DFT results

When rhombohedral V₃Mn₃Si₂ (space group No. 155) is calculated with r²SCAN + spin-orbit coupling, the magnetic anisotropy constant is -0.13 MJ/m³ and the magnetic anisotropy energy is -0.013 meV per magnetic atom.
We ran r²SCAN + spin-orbit coupling on tetragonal Zr₂Co₂Au (space group No. 127) and found that its magnetic anisotropy constant is 0.24 MJ/m³ and its magnetic anisotropy energy is 0.060 meV per magnetic atom.
We ran r²SCAN + spin-orbit coupling on orthorhombic Sc₆Co₅Zn (space group No. 71) and found that its magnetic anisotropy constant is 0.025 MJ/m³ and its magnetic anisotropy energy is 0.0061 meV per magnetic atom.
We ran r²SCAN + spin-orbit coupling on hexagonal Sc₂Fe₃Ge (space group No. 194) and found that its magnetic anisotropy constant is 0.23 MJ/m³ and its magnetic anisotropy energy is 0.042 meV per magnetic atom.
When orthorhombic Mo₂CoRh (space group No. 47) is calculated with r²SCAN + spin-orbit coupling, the magnetic anisotropy constant is 0.16 MJ/m³ and the magnetic anisotropy energy is 0.056 meV per magnetic atom.
When hexagonal Mn₄GaSiC₂ (space group No. 187) is calculated with r²SCAN + spin-orbit coupling, the magnetic anisotropy constant is -0.27 MJ/m³ and the magnetic anisotropy energy is -0.037 meV per magnetic atom.
We ran r²SCAN + spin-orbit coupling on rhombohedral VBSe₃ (space group No. 148) and found that its magnetic anisotropy constant is -0.076 MJ/m³ and its magnetic anisotropy energy is -0.044 meV per magnetic atom.
When tetragonal FeRh₁₂Pt₃ (space group No. 123) is calculated with r²SCAN + spin-orbit coupling, the magnetic anisotropy constant is 0.82 MJ/m³ and the magnetic anisotropy energy is 1.1 meV per magnetic atom.
We ran r²SCAN + spin-orbit coupling on tetragonal Ti₅MnSb₂ (space group No. 140) and found that its magnetic anisotropy constant is 0.084 MJ/m³ and its magnetic anisotropy energy is 0.074 meV per magnetic atom.
We ran r²SCAN + spin-orbit coupling on monoclinic Hf₃VS₈ (space group No. 12) and found that its magnetic anisotropy constant is 0.075 MJ/m³ and its magnetic anisotropy energy is 0.12 meV per magnetic atom.
We ran r²SCAN + spin-orbit coupling on tetragonal Ti₅FeRh₄ (space group No. 123) and found that its magnetic anisotropy constant is 0.042 MJ/m³ and its magnetic anisotropy energy is 0.038 meV per magnetic atom.
When orthorhombic MnRh₄Al₃ (space group No. 47) is calculated with r²SCAN + spin-orbit coupling, the magnetic anisotropy constant is 0.073 MJ/m³, the magnetic anisotropy energy is 0.049 meV per magnetic atom, the magnetic anisotropy field is 0.37 T, the magnetic hardness parameter is 0.61 and the bound on the energy product is 50 kJ/m³.
We ran r²SCAN + spin-orbit coupling on tetragonal CoRhGe (space group No. 129) and found that its magnetic anisotropy constant is 0.26 MJ/m³, its magnetic anisotropy energy is 0.064 meV per magnetic atom, its magnetic anisotropy field is 1.3 T, its magnetic hardness parameter is 1.14 and its bound on the energy product is 49 kJ/m³.
When hexagonal MnNi₅ (space group No. 189) is calculated with r²SCAN + spin-orbit coupling, the magnetic anisotropy constant is 0.99 MJ/m³, the magnetic anisotropy energy is 0.068 meV per magnetic atom, the magnetic anisotropy field is 2.0 T, the magnetic hardness parameter is 0.91 and the bound on the energy product is 299 kJ/m³.
When CrNiP2 (space group Pmc21) is calculated with r²SCAN + spin-orbit coupling, the magnetic anisotropy constant is 0.044 MJ/m³ and the magnetic anisotropy energy is 0.013 meV per magnetic atom.
When rhombohedral Ti₂Co₃Zn₂ (space group No. 166) is calculated with r²SCAN + spin-orbit coupling, the magnetic anisotropy constant is 0.057 MJ/m³ and the magnetic anisotropy energy is 0.011 meV per magnetic atom.